Simulation summary

[DFT-r2SCAN] Sc2InGaO6 [#146], +0.5% biaxial strain in the (0001) plane: relative change in the (0001) interplanar spacing = -0.470 %
[DFT-r2SCAN] HfMoSi2C4 [#156], -2% biaxial strain in the (0001) plane: relative change in the (0001) interplanar spacing = 1.115 %
[DFT-r2SCAN] GaAl2As3 [#156], +1% biaxial strain in the (0001) plane: relative change in the (0001) interplanar spacing = -0.455 %
[DFT-r2SCAN] MgZnHf2O6 [#146], -1.6% biaxial strain in the (0001) plane: relative change in the (0001) interplanar spacing = 1.285 %